{"compound": "ordered AlSb0.125As0.875", "space_group": "F-43m", "system": "rhodium-for-aluminum substitution, an ordered alloy, on the 16e site with 3 As + 1 Sb neighbours at a mean 2.49 Å", "method": "DD-RSH-CAM", "remark": "less sure for a partly filled d or f shell; a charge may not be stable", "ε(2+/1+) − Ev [eV]": 0.03, "Ec − ε(2+/1+) [eV]": 1.75}
{"compound": "diamond (C)", "system": "substitutional beryllium paired with substitutional nitrogen, in its lowest form at each charge", "method": "DFT-r2SCAN", "remark": "one charge would lose its carrier to a band", "ε(1+/0) − Ev [eV]": -0.12, "pressure coefficient of ε(+1/0) − EV [meV/GPa]": -2, "d(EC − ET)/dp, +1/0 level [meV/GPa]": 7}
{"compound": "zircon-type HfSiO4", "system": "niobium-for-silicon substitution", "method": "G0W0@r²SCAN + r²SCAN relaxation energies", "remark": "less sure for a partly filled d or f shell; an unsure finite-size correction; the carriers may be the host's own; a charge may not be stable; the host's gap may be too narrow; not converged with the cell's size; not checked against measurements", "ε(4-/5-) − Ev [eV]": 7.44}
{"compound": "ZB GaAs", "system": "ruthenium-for-gallium substitution, in its lowest form at each charge", "method": "DFT-r2SCAN", "remark": "the spin is unsure", "ε(0/1-) − Ev [eV]": 0.94, "pressure coefficient of ε(0/-1) − EV [meV/GPa]": 10, "d(EC − ET)/dp, 0/-1 level [meV/GPa]": 100}
{"compound": "beta-Ga2O3", "space_group": "C2/m", "system": "calcium-for-gallium substitution paired with a missing oxygen atom, on the O site with 3 Ga neighbours at a mean 1.91 Å and the Ga site with 6 O neighbours at a mean 2.00 Å, net spin 1 μB at charge +2 and 0 μB at charge +1, in a metastable form at charge +2", "method": "HISS", "remark": "this method missed its lab check", "ε(2+/1+) − Ev [eV]": 0.85, "Ec − ε(2+/1+) [eV]": 4.54}
{"compound": "cubic Sc2O3", "space_group": "Ia-3", "system": "magnesium-for-scandium substitution paired with a magnesium-for-scandium substitution, in its lowest form at each charge", "method": "DFT-HSE06", "remark": "the pair may not be bound; not checked against measurements", "ε(0/2-) − Ev [eV]": 1.37, "pressure coefficient of ε(0/-2) − EV [meV/GPa]": 5, "d(EC − ET)/dp, 0/-2 level [meV/GPa]": 4}
{"compound": "wurtzite BeO", "system": "iron-for-beryllium substitution", "method": "r²SCAN with HSE06 band edges", "remark": "less sure for a partly filled d or f shell; the carriers may be the host's own; a charge may not be stable; the host's gap may be too narrow; this method missed its lab check", "ε(2+/1+) − Ev [eV]": 0.70, "Ec − ε(2+/1+) [eV]": 8.87}
{"compound": "ordered Hf0.5Zr0.5O2", "space_group": "P21", "system": "platinum-for-zirconium substitution, an ordered alloy", "method": "G0W0@r²SCAN + r²SCAN relaxation energies", "remark": "spin-orbit coupling matters here, and is left out; less sure for a partly filled d or f shell; the host's gap may be too narrow; not converged with the cell's size; not checked against measurements", "ε(1+/0) − Ev [eV]": 0.96, "ε(0/1-) − Ev [eV]": 2.82, "ε(1-/2-) − Ev [eV]": 2.97, "ε(2-/4-) − Ev [eV]": 4.11}
{"compound": "4H-SiC", "space_group": "P63mc", "system": "C on Si's site next to N on C's site, in its lowest form at each charge", "method": "DFT-r2SCAN", "remark": "not checked against measurements", "ε(1+/0) − Ev [eV]": 1.34, "pressure coefficient of ε(+1/0) − EV [meV/GPa]": 7, "d(EC − ET)/dp, +1/0 level [meV/GPa]": -5}
{"compound": "alpha-GaN", "system": "oxygen-for-nitrogen substitution paired with a missing nitrogen atom, net spin 0 μB at charge +2 and 1 μB at charge +1, in a metastable form at charge +2", "method": "DFT-r2SCAN", "remark": "the pair isn't bound at some charges; this method missed its lab check", "ε(2+/1+) − Ev [eV]": 1.80, "Ec − ε(2+/1+) [eV]": 0.56}
{"compound": "w-AlN", "system": "oxygen-for-nitrogen substitution paired with a sulfur-for-nitrogen substitution, in its lowest form at each charge", "method": "DFT-r2SCAN", "remark": "the pair may not be bound; its two charges lie on unlike sites or axes; not checked against measurements", "ε(2+/0) − Ev [eV]": 3.77, "pressure coefficient of ε(+2/0) − EV [meV/GPa]": 16, "d(EC − ET)/dp, +2/0 level [meV/GPa]": 26}
{"compound": "normal spinel MgAl2O4", "system": "hafnium-for-magnesium substitution", "method": "DD-RSH-CAM", "remark": "spin-orbit coupling matters here, and is left out; less sure for a partly filled d or f shell; the host's gap may be too wide", "ε(1-/2-) − Ev [eV]": 8.74, "Ec − ε(1-/2-) [eV]": 0.50}
{"compound": "monoclinic HfO2", "system": "calcium-for-hafnium substitution paired with a tungsten-for-hafnium substitution, in its lowest form at each charge", "method": "DFT-r2SCAN", "remark": "not checked against measurements", "ε(0/1-) − Ev [eV]": 2.72, "pressure coefficient of ε(0/-1) − EV [meV/GPa]": 11, "d(EC − ET)/dp, 0/-1 level [meV/GPa]": -6}
{"compound": "α-Al2O3", "system": "carbon-for-oxygen substitution paired with a fluorine-for-oxygen substitution, in its lowest form at each charge", "method": "DFT-HSE06", "remark": "the pair may not be bound; the spin is unsure; its two charges lie on unlike sites or axes; not checked against measurements", "ε(2+/1+) − Ev [eV]": 2.59, "pressure coefficient of ε(+2/+1) − EV [meV/GPa]": -7, "d(EC − ET)/dp, +2/+1 level [meV/GPa]": 58}
{"compound": "alpha-quartz GeO2", "space_group": "P3121", "system": "scandium-for-germanium substitution", "method": "DFT-HSE06", "remark": "not converged with the cell's size; less sure for a partly filled d or f shell; the host's gap may be too narrow; not checked against measurements", "ε(3+/1+) − Ev [eV]": 1.45, "Ec − ε(3+/1+) [eV]": 4.14}
{"compound": "B1 MgO", "system": "gallium-for-magnesium substitution paired with a missing magnesium atom, in its lowest form at each charge", "method": "HSEsol", "remark": "not checked against measurements", "ε(1+/0) − Ev [eV]": 0.35, "pressure coefficient of ε(+1/0) − EV [meV/GPa]": -5, "d(EC − ET)/dp, +1/0 level [meV/GPa]": 69}
{"compound": "c-BN", "system": "iron-for-boron substitution, net spin 5 μB at charge 0 and 4 μB at charge -1", "method": "DD-r²SCAN", "ε(0/1-) − Ev [eV]": 3.74, "Ec − ε(0/1-) [eV]": 2.94}
{"compound": "monoclinic ZrO2", "system": "strontium-for-zirconium substitution, net spin 1 μB at charge +1 and 0 μB at charge 0", "method": "DD-r²SCAN", "remark": "the same atoms are lower as another defect", "ε(1+/0) − Ev [eV]": 1.14, "Ec − ε(1+/0) [eV]": 4.87}
{"compound": "galena (PbS)", "system": "copper at an interstitial site", "method": "HSE06 + a hydrogenic model with r²SCAN's band mass", "remark": "a lower state may be missing; spin-orbit coupling matters here, and is left out; less sure for a partly filled d or f shell; this method missed its lab check", "ε(1+/0) − Ev [eV]": 0.80, "Ec − ε(1+/0) [eV]": 0.00, "measured": "PbS (Fm-3m): defect level below the conduction band 0.02 eV (for Cu, donor, interstitial, Hall effect)"}
{"compound": "rhombohedral YOF", "system": "phosphorus-for-fluorine substitution", "method": "DFT-HSE06", "remark": "the host's gap may be too narrow", "ε(4+/0) − Ev [eV]": 3.56, "Ec − ε(4+/0) [eV]": 3.08}
{"compound": "ordered Mg0.25Zn0.75Se", "space_group": "P-43m", "system": "fluorine-for-selenium substitution, an ordered alloy", "method": "G0W0@r²SCAN + r²SCAN relaxation energies", "remark": "the host's gap may be too narrow; not converged with the cell's size; not checked against measurements", "ε(1+/1-) − Ev [eV]": 2.54}
{"compound": "1T-HfS2", "space_group": "P-3m1", "system": "Na on Hf's site", "method": "r²SCAN+rVV10 with HSE06 band edges + a polaron self-interaction correction", "remark": "a charge may not be stable; may be too deep", "ε(1+/2-) − Ev [eV]": 0.39, "Ec − ε(1+/2-) [eV]": 1.47}
{"compound": "ordered Ga0.875Al0.125As", "space_group": "F-43m", "system": "sodium-for-aluminum substitution, an ordered alloy", "method": "DFT-HSE06", "remark": "spin-orbit coupling matters here, and is left out; may be too deep; a charge may not be stable", "ε(0/1-) − Ev [eV]": 0.40, "Ec − ε(0/1-) [eV]": 1.09}
{"compound": "isolated silicon adatom on an unsupported phosphorene monolayer", "method": "r²SCAN+rVV10+SOC", "remark": "such values missed their lab check", "ε(1+/0) − Ev [eV]": -0.10, "Ec − ε(1+/0) [eV]": 1.13, "defect level ε(+1/0) with respect to the vacuum level [eV]": -5.29}
{"compound": "Mg3CdTe4", "space_group": "P-43m", "system": "Cr on Cd's site, an ordered alloy", "method": "DFT-HSE06", "remark": "spin-orbit coupling matters here, and is left out; less sure for a partly filled d or f shell; the host's gap may be too narrow; this method missed its lab check", "ε(1+/0) − Ev [eV]": 0.28, "Ec − ε(1+/0) [eV]": 2.47, "ε(0/1-) − Ev [eV]": 1.88, "Ec − ε(0/1-) [eV]": 0.88}
{"compound": "ScAl7N8", "space_group": "Cm", "system": "interstitial Au, an ordered alloy", "method": "r²SCAN with HSE06 band edges", "remark": "a lower state may be missing; spin-orbit coupling matters here, and is left out; less sure for a partly filled d or f shell; a charge may not be stable; the host's gap may be too narrow", "ε(1-/2-) − Ev [eV]": 5.18, "Ec − ε(1-/2-) [eV]": 0.17}
{"compound": "rutile TiO2", "space_group": "P42/mnm", "system": "Tc on Ti's site, net spin 1 μB at charge +2 and 2 μB at charge +1", "method": "DFT-r2SCAN", "remark": "depends on the cell's size; this method missed its lab check", "ε(2+/1+) − Ev [eV]": 0.92, "Ec − ε(2+/1+) [eV]": 1.29}
{"compound": "InAlP2", "space_group": "P-4m2", "system": "Na on In's site", "method": "DFT-HSE06", "remark": "a charge may not be stable", "ε(0/1-) − Ev [eV]": 0.49, "Ec − ε(0/1-) [eV]": 1.77}
{"compound": "ordered In0.25Al0.75P", "space_group": "P-43m", "system": "bismuth-for-phosphorus substitution, an ordered alloy", "method": "r²SCAN with HSE06 band edges", "remark": "spin-orbit coupling matters here, and is left out; the host's gap may be too narrow", "ε(1+/0) − Ev [eV]": 0.36, "Ec − ε(1+/0) [eV]": 2.04}
{"compound": "zircon-type ZrSiO4", "system": "lanthanum-for-zirconium substitution paired with a nitrogen-for-oxygen substitution, in its lowest form at each charge", "method": "DFT-r2SCAN", "remark": "the pair may not be bound; not checked against measurements", "ε(1-/2-) − Ev [eV]": 2.12, "pressure coefficient of ε(-1/-2) − EV [meV/GPa]": 12, "d(EC − ET)/dp, -1/-2 level [meV/GPa]": 16}
{"compound": "diamond-cubic Ge", "system": "substitutional carbon paired with substitutional carbon, net spin 0 μB at charge -2 and 1 μB at charge -3, in a metastable form at charge -2", "method": "DD-r²SCAN", "remark": "the pair isn't bound at some charges", "ε(2-/3-) − Ev [eV]": 0.56, "Ec − ε(2-/3-) [eV]": 0.14}
{"compound": "Ta3N5", "space_group": "Cmcm", "system": "Rh on Ta's site, on the 8f site with 6 N neighbours at a mean 2.09 Å", "method": "r²SCAN with HSE06 band edges", "remark": "less sure for a partly filled d or f shell", "ε(1-/2-) − Ev [eV]": 1.21, "Ec − ε(1-/2-) [eV]": 1.06}